{"formula": "Rb2TiBr4I2", "sg": "C2/m", "xc": "AM05", "calculated minimum direct band gap [eV]": 1.222}
{"formula": "InPS2Se2 (100)", "sg": "C2", "case": "t_film = 11.8 Å", "xc": "HSE06", "calculated minimum direct band gap [eV]": 2.636}
{"formula": "LaInOSe2", "sg": "P4/nmm", "case": "(100) surface, 4.1 Å film", "xc": "HSE06", "calculated minimum direct band gap [eV]": 2.719}
{"formula": "Ga2SSeTe", "sg": "Cc", "xc": "PBEsol", "calculated minimum direct band gap [eV]": 1.469}